Simulation summary

SnGe7 (space group C2/m) by hybrid DFT (HSE06) => density of states within about 0.4 eV of the Fermi level 0.022 states/eV per atom
Ag$_2$Pd$_5$ (space group C2/c, No. 15) by DFT (PBEsol) => elastic Debye temperature 271.8 K
Hf$_5$Si$_3$ (space group P$\bar{3}$1m, No. 162), $\mathrm{Ba_{Hf}}$ (15-fold site), 1 out of 30 by hybrid DFT (HSE06) => density of states within about 0.4 eV of the Fermi level 0.383 states/eV per atom
vacancy-ordered double perovskite HfRb$_2$Cl$_6$ (space group Fm$\bar{3}$m, No. 225) by PET-OMAD-S (machine-learned potential) => volume 28.5 Å³ per atom